Simulation summary

With r²SCAN+rVV10, we obtain for the reaction BCl3 → BCl2* + Cl* (dissociative adsorption) on bare Si(100), with buckled dimers (p(2×2)) (1.18 nm² cell) (remark: its k-points omit Γ, so the gap may be too wide) a calculated electronic gap of the thin slab model with its surface states prior to the reaction step of 0.44 eV and a calculated post-reaction bandgap of the thin slab with surface states included and the products still adsorbed of 0.42 eV.

Calculations on the etch step (*O)2SiF2 + CHF3(g) → (*O)SiF3 + *OCHF2 (CHF3 breaking the Si-O back bond; once the site has reacted with 1 HF) on a-SiO2 (4.1 OH/nm²) (at the Si that starts bonded to F at 1.57, F at 1.58, O at 1.60 and O at 1.61 Å, whose 1.61 Å bond breaks, 1.45 nm² cell) with HSE06-D3(BJ)//r²SCAN+rVV10 (remark: one patch of a glass that a learned potential made; one site of one small amorphous model; the saddle may be that of another motion; the surface is metastable, as it has a lower form) yield a calculated thin-slab bandgap (transition state, surface states included) of 3.91 eV.

With r²SCAN+rVV10, we obtain for the etch step (*N)SiF3 + HF(g) + NH3(g) → *NH + NH3(g) + SiF4(g) (HF breaking the last Si-N back bond, with NH3 as the proton's relay; once the site has reacted with 2 HF; the site also has a dative bond to *NH2) on amorphous Si3N4 with 4.3 NH2 and 4.3 NH per nm² (at the Si that starts bonded to F at 1.61, F at 1.61, F at 1.63, N at 1.73 and N at 2.15 Å, whose 1.73 Å bond breaks, 1.16 nm² cell) (remark: its edge-sharing tetrahedra may be unusually reactive; one patch of a glass that a learned potential made; one site of one small amorphous model; the surface is metastable, as it has a lower form) a calculated thin-slab E_gap incl. surface states after reaction and desorption of any volatile product of 4.01 eV.